Task: estimate the PET-MAD-S 1.6 (machine-learned potential) result for AlInTe2 in R-3m (uniaxially strained by +1.2% along [11-20]).
Answer: strain energy per atom 0.653 meV atom⁻¹ and tension-positive uniaxial stress 0.625 GPa

Task: estimate the MACE-MPA-0 (machine-learned potential) result for AlGaSc2O6 in R3 (under +2.25% shear between [0001] and [1-100]).
Answer: strain energy per atom 1.435 meV atom⁻¹ and shear stress τ 1.913 GPa

Q: What does PET-OMAD-S (machine-learned potential) give for SnGe7 in Amm2 (+2% uniaxial strain along [100])?
A: The strain energy per atom is 2.595 meV atom⁻¹ and the tension-positive uniaxial stress is 1.666 GPa.

Q: What does DFT (PBEsol) give for Zn4MgO5 in R-3m (-1% (0001) biaxial strain)?
A: The strain energy per atom is 2.233 meV atom⁻¹ and the mean in-plane stress (negative in compression) is -3.448 GPa.

Q: What does Stillinger-Weber (force field) give for ZnCdSeTe in P3m1 (uniaxially strained by -1.5% along [1-100])?
A: The strain energy per atom is 1.332 meV atom⁻¹ and the tension-positive uniaxial stress is -1.015 GPa.

Task: estimate the CHGNet 0.3.0 (machine-learned potential) result for BaSrHfTiO6 in P4/nmm (-0.75% biaxial strain in the (001) plane).
Answer: strain energy per atom 1.527 meV atom⁻¹ and mean in-plane stress (negative in compression) -2.449 GPa

Q: What does DFT (PBEsol) give for InCuTe2 in I-42d ((100) biaxial strain, ε_∥ = +1.5%, ε_⊥ = 0)?
A: The strain energy per atom is 4.113 meV atom⁻¹ and the mean in-plane stress (negative in compression) is 1.516 GPa.

Q: What does SevenNet-l3i5 (machine-learned potential) give for YSc2AlN4 in Cm (+2% biaxial strain in the (001) plane)?
A: The strain energy per atom is 9.740 meV atom⁻¹ and the mean in-plane stress (negative in compression) is 6.248 GPa.

Q: What does GFN1-xTB (tight binding) give for SnSiGe2 in Cm (+2% (001) biaxial strain)?
A: The strain energy per atom is 6.596 meV atom⁻¹ and the mean in-plane stress (negative in compression) is 2.073 GPa.

Task: estimate the DFT-LDA result for Sc2InN3 in Immm (-3% uniaxial strain along [010]) (remark: doubtful: it includes the strain energy of another functional's geometry).
Answer: strain energy per atom -0.887 meV atom⁻¹

Q: What does MACE-MPA-0 (machine-learned potential) give for Ni8GeSi7 in Cm (-1% (001) biaxial strain)?
A: The strain energy per atom is 1.587 meV atom⁻¹ and the mean in-plane stress (negative in compression) is -2.092 GPa.

Task: estimate the DFT-LDA result for ZnCd4O5 in R-3m (-0.8% (0001) biaxial strain).
Answer: strain energy per atom 1.090 meV atom⁻¹ and mean in-plane stress (negative in compression) -1.835 GPa

Task: estimate the MACE-MPA-0+D3(BJ) (machine-learned potential) result for MnNaAs in P4/nmm (-1.2% (110) biaxial strain).
Answer: strain energy per atom 1.594 meV atom⁻¹ and mean in-plane stress (negative in compression) -1.239 GPa

Task: estimate the MACE-MPA-0 (machine-learned potential) result for MoW2Si6 in Fmmm (uniaxially strained by +1.5% along [001]).
Answer: strain energy per atom 5.084 meV atom⁻¹ and tension-positive uniaxial stress 7.987 GPa

Task: estimate the GFN1-xTB (tight binding) result for TiN (uniaxially strained by -0.5% along [110]).
Answer: strain energy per atom 0.156 meV atom⁻¹ and tension-positive uniaxial stress -1.356 GPa

Q: What does rigid-ion Morse (force field) give for Mg2SnGeO6 in R3 (+1% biaxial strain in the (11-20) plane)?
A: The strain energy per atom is 2.386 meV atom⁻¹ and the mean in-plane stress (negative in compression) is 3.612 GPa.